{"compound": "Ta15Ru", "space_group": "Pm-3m", "system": "neutral Ru antisite on the Ta site (site 4 of 4), Ru-rich case, periodic cell with 32 atoms", "method": "HSE06", "remark": "doubtful: it includes the strain energy of another functional's geometry", "formation energy [eV]": -1.29}
{"compound": "Mg6GaSn", "space_group": "P4/mmm", "system": "neutral C interstitial, 32 atoms per supercell, pure elements as reference", "method": "r²SCAN", "formation energy [eV]": 0.29}